DFT results

PBEsol run on O segregated at the Σ7 (321)[-111] symmetric tilt grain boundary in fcc Cu, areal solute density 1/0.96 nm⁻² (remark: the same calculation in r2SCAN missed its lab check) finished: solute trapping energy at the most stable trap site relative to an interstitial site in bulk Cu, negative if trapped = -0.96 eV